Simulation summary

[HSE06] wurtzite ZnO with Mn on 16.7% of the cation sites, stress-free, one quasi-random Zn40Mn8O48 cell (remark: this method missed its lab check): calculated energy gap (counting any defect levels) = 1.37 eV